crystal & symmetry & system & functional & workfunction [eV] \\
\hline
scandium tungsten carbide Sc$_2$WC$_2$ & C2/c & (11$\bar{1}$) face & r2SCAN meta-GGA & 3.65 \\
hafnium zirconium germanide HfZr$_2$Ge & P4$_2$/n & (111) face & DFT (PBEsol) & 3.94 \\